Task: estimate the r²SCAN result for Ti4Sn2C3 (P-3m1, #164).
Answer: formation energy per atom -0.73 eV per atom

Q: What does HSE (25% exact exchange in Si, 33% in Ge) give for gallium-doped germanium with a dopant concentration of 10^20.25 cm⁻³, grown at 900 °C under a hydrogen partial pressure of 10^0 bar and subsequently annealed at 725 °C?
A: The EA − EV is 0.00983 eV.